{"formula": "CoRu3", "sg": "P63/mmc", "xc": "revTPSS", "crystallographic density D_x [g cm⁻³]": 12.00, "density of states at the Fermi level [per eV per atom]": 0.96}
{"formula": "PbGe3", "sg": "P-4m2, no. 115", "xc": "r2SCAN+rVV10", "crystallographic density D_x [g cm⁻³]": 6.60, "ΔE vs. competing phases [meV/atom]": 189, "cohesive energy (E_coh) [eV atom⁻¹]": 3.63, "density of states at the Fermi level [per eV per atom]": 0.07}